Task: estimate the LAK on r²SCAN geometries result for a Zn atom (bonded to 4 O; 3.86 Å from the defect) at an O vacancy holding one H (charge +1; as H on metal; the missing O was bonded to 4 Zn; nearest metals Zn at 1.7 Å, Zn at 2.0 Å, Zn at 2.2 Å, Zn at 2.7 Å and Zn at 3.2 Å) in gallium zinc oxide (amorphous, 1 Ga per 2 Zn) (remark: such values missed their lab check; a learned potential made the glass).
Answer: electric quadrupole interaction constant C_Q(⁶⁷Zn) 32.8 MHz

Q: What does r²SCAN give for a Zn atom (bonded to 4 O at 1.94 to 2.17 Å) in gallium zinc oxide (amorphous, 1 Ga per 1 Zn) (quenched structure 8, no defects) (remark: such values missed their lab check; a learned potential made the glass)?
A: The electric quadrupole interaction constant C_Q(⁶⁷Zn) is 22.1 MHz and the asymmetry parameter η of the electric field gradient tensor is 0.31.

Task: estimate the LAK on r²SCAN geometries result for a Zn atom (bonded to 5 O; 2.34 Å from the defect) at interstitial H (charge +1; as a hydroxyl; nearest metals Zn at 2.3 Å, In at 2.6 Å, Ga at 2.8 Å, Zn at 2.9 Å and Ga at 2.9 Å) in amorphous In-Ga-Zn oxide (In:Ga:Zn = 1:3:2) (remark: such values missed their lab check; a learned potential made the glass; includes a lasting rearrangement of the glass).
Answer: electric quadrupole interaction constant C_Q(⁶⁷Zn) 16.9 MHz

Q: What does r²SCAN give for a Zn atom (bonded to 4 O at 1.93 to 2.02 Å) in gallium zinc oxide (amorphous, 2 Ga per 1 Zn) (quenched structure 3, no defects) (remark: such values missed their lab check; a learned potential made the glass)?
A: The electric quadrupole interaction constant C_Q(⁶⁷Zn) is 23.6 MHz and the asymmetry parameter η of the electric field gradient tensor is 0.32.

Q: What does r²SCAN give for a Zn atom (bonded to 4 O and 1 H; to 5 O without the defect; 1.87 Å from the defect) at an O vacancy with one H 3.6 Å away (charge -1; as H on metal; the missing O was bonded to 3 In and 1 Zn; the metals nearest to the vacant site are In at 1.7 Å, In at 2.0 Å, In at 2.3 Å, In at 3.5 Å and In at 3.9 Å) in a-InGaZnO (In:Ga:Zn = 10:1:1) (remark: such values missed their lab check; a learned potential made the glass; it may ionize in a larger cell; metals trap two of the electrons, and in HSE06 such forms are almost never as stable as charge +1)?
A: The electric quadrupole interaction constant C_Q(⁶⁷Zn) is 12.3 MHz and the asymmetry parameter η of the electric field gradient tensor is 0.69.

Q: What does r²SCAN give for a Zn atom (bonded to 4 O; 2.40 Å from the defect) at interstitial H (charge +1; as a hydroxyl; nearest metals Zn at 2.3 Å, Zn at 2.4 Å, Zn at 2.6 Å, In at 2.8 Å and Zn at 3.0 Å) in amorphous In-Ga-Zn oxide (In:Ga:Zn = 5:1:3) (remark: such values missed their lab check; a learned potential made the glass)?
A: The electric quadrupole interaction constant C_Q(⁶⁷Zn) is 19.7 MHz and the asymmetry parameter η of the electric field gradient tensor is 0.77.

Task: estimate the r²SCAN result for a Zn atom (bonded to 3 O; to 4 O without the defect; 1.71 Å from the defect) at an O vacancy with one H 3.0 Å away (charge -1; as H on metal; the missing O was bonded to 1 In and 2 Zn; the metals nearest to the vacant site are In at 1.5 Å, Zn at 1.7 Å, Zn at 2.6 Å, Ga at 3.1 Å and Zn at 3.1 Å) in a-InGaZnO (In:Ga:Zn = 1:1:4) (remark: such values missed their lab check; a learned potential made the glass; metals trap two of the electrons, and in HSE06 such forms are almost never as stable as charge +1).
Answer: electric quadrupole interaction constant C_Q(⁶⁷Zn) 13.7 MHz and asymmetry parameter η of the electric field gradient tensor 0.74

Q: What does r²SCAN give for a Zn atom (bonded to 4 O; 2.02 Å from the defect) at an O vacancy holding one H (charge -1; as H on metal; the missing O was bonded to 2 In, 1 Ga and 1 Zn; nearest metals Zn at 2.0 Å, In at 2.2 Å, In at 2.3 Å, Ga at 2.5 Å and Ga at 3.3 Å) in a-InGaZnO (In:Ga:Zn = 4:1:1) (remark: such values missed their lab check; a learned potential made the glass; it may ionize in a larger cell; metals trap two of the electrons, and in HSE06 such forms are almost never as stable as charge +1)?
A: The electric quadrupole interaction constant C_Q(⁶⁷Zn) is -31.7 MHz and the asymmetry parameter η of the electric field gradient tensor is 0.69.

Task: estimate the HSE06 on r²SCAN geometries result for a Zn atom (bonded to 4 O at 1.95 to 2.03 Å) in indium zinc oxide (amorphous, 1 In per 2 Zn) (quenched structure 5, no defects) (remark: such values missed their lab check; a learned potential made the glass).
Answer: electric quadrupole interaction constant C_Q(⁶⁷Zn) 22.9 MHz

Q: What does HSE06 on r²SCAN geometries give for a Zn atom (bonded to 4 O; 3.49 Å from the defect) at interstitial H (charge +1; as a hydroxyl; nearest metals Zn at 2.4 Å, Ga at 2.7 Å, Zn at 2.8 Å, Ga at 2.8 Å and Zn at 2.9 Å) in low-density a-InGaZnO<sub>4</sub> (ρ = 5.53 g/cm³) (remark: such values missed their lab check; a learned potential made the glass)?
A: The electric quadrupole interaction constant C_Q(⁶⁷Zn) is 18.3 MHz.

Task: estimate the LAK on r²SCAN geometries result for a Zn atom (bonded to 4 O; 3.07 Å from the defect) at an O vacancy (charge 0; the missing O was bonded to 1 Ga and 2 Zn; nearest metals Ga at 1.4 Å, Zn at 1.5 Å, Zn at 2.1 Å, Zn at 3.1 Å and In at 3.5 Å) in amorphous In-Ga-Zn oxide (In:Ga:Zn = 2:1:3) (remark: such values missed their lab check; a learned potential made the glass).
Answer: electric quadrupole interaction constant C_Q(⁶⁷Zn) 31.3 MHz

Q: What does r²SCAN give for a Zn atom (bonded to 4 O; 2.13 Å from the defect) at an O vacancy holding one H (charge +1; as H on metal; the missing O was bonded to 1 In, 2 Ga and 1 Zn; nearest metals Ga at 2.0 Å, Zn at 2.1 Å, In at 2.3 Å, Ga at 2.4 Å and Ga at 3.4 Å) in a-InGaZnO (In:Ga:Zn = 2:3:1) (remark: such values missed their lab check; a learned potential made the glass; includes a lasting rearrangement of the glass)?
A: The electric quadrupole interaction constant C_Q(⁶⁷Zn) is 21.4 MHz and the asymmetry parameter η of the electric field gradient tensor is 0.63.

Q: What does r²SCAN give for a Zn atom (with a share of the trapped electrons; neighbours O at 1.86, 2.00 and 2.21 Å; nearest metal In at 2.60 Å; 1.64 Å from the defect) at an O vacancy with one H 3.7 Å away (charge -1; as H on metal; the missing O was bonded to 1 In, 1 Ga and 2 Zn; the metals nearest to the vacant site are Zn at 1.6 Å, In at 2.0 Å, In at 2.2 Å, Zn at 2.3 Å and Ga at 3.0 Å) in a-InGaZnO (In:Ga:Zn = 4:2:3) (remark: such values missed their lab check; a learned potential made the glass; it may ionize in a larger cell; metals trap two of the electrons, and in HSE06 such forms are almost never as stable as charge +1; the sign means little, as η is near 1)?
A: The electric quadrupole interaction constant C_Q(⁶⁷Zn) is -26.4 MHz and the asymmetry parameter η of the electric field gradient tensor is 0.88.

Task: estimate the r²SCAN result for a Zn atom (bonded to 4 O at 1.98 to 2.13 Å) in amorphous In-Zn oxide (In:Zn = 1:5) (defect-free, quenched sample 5) (remark: such values missed their lab check; a learned potential made the glass).
Answer: electric quadrupole interaction constant C_Q(⁶⁷Zn) 11.8 MHz and asymmetry parameter η of the electric field gradient tensor 0.40

Task: estimate the HSE06 on r²SCAN geometries result for a Zn atom (bonded to 4 O at 1.91 to 1.97 Å) in amorphous In-Ga-Zn oxide (In:Ga:Zn = 5:1:6) (defect-free, quenched sample 5) (remark: such values missed their lab check; a learned potential made the glass).
Answer: electric quadrupole interaction constant C_Q(⁶⁷Zn) 13.4 MHz

Q: What does LAK on r²SCAN geometries give for a Zn atom (bonded to 4 O; 3.63 Å from the defect) at an O vacancy holding one H (charge +1; as H on metal; the missing O was bonded to 1 Ga and 2 Zn; nearest metals Ga at 1.8 Å, Zn at 1.9 Å, Zn at 2.4 Å, Zn at 3.3 Å and Zn at 3.6 Å) in amorphous Ga-Zn oxide (Ga:Zn = 1:5) (remark: such values missed their lab check; a learned potential made the glass)?
A: The electric quadrupole interaction constant C_Q(⁶⁷Zn) is -26.3 MHz.

Q: What does HSE06 on r²SCAN geometries give for a Zn atom (bonded to 4 O at 1.95 to 2.16 Å) in indium zinc oxide (amorphous, 1 In per 3 Zn) (quenched structure 5, no defects) (remark: such values missed their lab check; a learned potential made the glass)?
A: The electric quadrupole interaction constant C_Q(⁶⁷Zn) is 26.3 MHz.

Q: What does r²SCAN give for a Zn atom (bonded to 4 O at 1.89 to 1.99 Å) in a-InGaZnO (In:Ga:Zn = 2:1:2) (quenched structure 7, no defects) (remark: such values missed their lab check; a learned potential made the glass)?
A: The electric quadrupole interaction constant C_Q(⁶⁷Zn) is -15.6 MHz and the asymmetry parameter η of the electric field gradient tensor is 0.71.

Task: estimate the LAK on r²SCAN geometries result for a Zn atom (bonded to 4 O; 2.90 Å from the defect) at interstitial H (charge -1; as H on metal; nearest metals Ga at 1.6 Å, Zn at 2.6 Å, Ga at 2.8 Å, Zn at 2.9 Å and In at 3.0 Å) in a-InGaZnO (In:Ga:Zn = 1:2:1) (remark: such values missed their lab check; a learned potential made the glass; usually not the lowest form at this charge; includes a lasting rearrangement of the glass).
Answer: electric quadrupole interaction constant C_Q(⁶⁷Zn) 12.4 MHz

Q: What does LAK on r²SCAN geometries give for a Zn atom (bonded to 4 O; 4.00 Å from the defect) at an O vacancy holding two H (charge +2; as one H on metal and a hydroxyl; the missing O was bonded to 2 In and 2 Zn; nearest metals Zn at 1.9 Å, In at 2.2 Å, In at 2.5 Å, Zn at 2.6 Å and Ga at 3.3 Å) in a-InGaZnO (In:Ga:Zn = 1:1:2) (remark: such values missed their lab check; a learned potential made the glass)?
A: The electric quadrupole interaction constant C_Q(⁶⁷Zn) is 46.4 MHz.

Task: estimate the LAK on r²SCAN geometries result for a Zn atom (bonded to 4 O; to 3 O without the defect; 3.88 Å from the defect) at an O vacancy with one H 2.9 Å away (charge -1; as H on metal; the missing O was bonded to 1 Ga and 2 Zn; the metals nearest to the vacant site are Ga at 1.5 Å, Zn at 1.7 Å, Zn at 1.8 Å, Zn at 2.7 Å and Ga at 3.3 Å) in a-InGaZnO (In:Ga:Zn = 1:3:6) (remark: such values missed their lab check; a learned potential made the glass; metals trap two of the electrons, and in HSE06 such forms are almost never as stable as charge +1).
Answer: electric quadrupole interaction constant C_Q(⁶⁷Zn) 27.9 MHz

Task: estimate the LAK on r²SCAN geometries result for a Zn atom (bonded to 4 O; 2.30 Å from the defect) at two interstitial H from a split H2 (charge 0; as one H on metal and a hydroxyl; the metals nearest to either H are In at 1.8 Å, Zn at 2.3 Å, Zn at 2.4 Å, In at 2.8 Å and In at 2.8 Å) in amorphous In-Zn oxide (In:Zn = 5:1) (remark: such values missed their lab check; a learned potential made the glass).
Answer: electric quadrupole interaction constant C_Q(⁶⁷Zn) 23.5 MHz

Q: What does r²SCAN give for a Zn atom (bonded to 5 O; 2.60 Å from the defect) at interstitial H (charge -1; as a hydroxyl; nearest metals Ga at 2.4 Å, Ga at 2.5 Å, Ga at 2.5 Å, Ga at 2.6 Å and Zn at 2.6 Å) in amorphous Ga-Zn oxide (Ga:Zn = 5:1) (remark: such values missed their lab check; a learned potential made the glass; metals trap two of the electrons; includes a lasting rearrangement of the glass)?
A: The electric quadrupole interaction constant C_Q(⁶⁷Zn) is 18.7 MHz and the asymmetry parameter η of the electric field gradient tensor is 0.40.

Q: What does HSE06 on r²SCAN geometries give for a Zn atom (bonded to 4 O at 1.94 to 2.04 Å) in a-InGaZnO (In:Ga:Zn = 3:2:1) (quenched structure 3, no defects) (remark: such values missed their lab check; a learned potential made the glass)?
A: The electric quadrupole interaction constant C_Q(⁶⁷Zn) is 9.2 MHz.

Q: What does HSE06 on r²SCAN geometries give for a Zn atom (bonded to 4 O at 1.93 to 2.07 Å) in a-InGaZnO (In:Ga:Zn = 3:1:1) (quenched structure 5, no defects) (remark: such values missed their lab check; a learned potential made the glass)?
A: The electric quadrupole interaction constant C_Q(⁶⁷Zn) is -19.4 MHz.

Task: estimate the r²SCAN result for a Zn atom (bonded to 4 O at 1.94 to 2.01 Å) in indium zinc oxide (amorphous, 2 In per 1 Zn) (quenched structure 3, no defects) (remark: such values missed their lab check; a learned potential made the glass).
Answer: electric quadrupole interaction constant C_Q(⁶⁷Zn) 7.4 MHz and asymmetry parameter η of the electric field gradient tensor 0.69

Task: estimate the HSE06 on r²SCAN geometries result for a Zn atom (bonded to 4 O; 3.59 Å from the defect) at an O vacancy with one H 2.2 Å away (charge -1; as H on metal; the missing O was bonded to 2 In and 1 Zn; the metals nearest to the vacant site are Zn at 1.7 Å, In at 1.7 Å, In at 1.9 Å, Zn at 3.1 Å and Zn at 3.5 Å) in indium zinc oxide (amorphous, 1 In per 1 Zn) (remark: such values missed their lab check; a learned potential made the glass; it may ionize in a larger cell; metals trap two of the electrons, and in HSE06 such forms are almost never as stable as charge +1).
Answer: electric quadrupole interaction constant C_Q(⁶⁷Zn) -21.8 MHz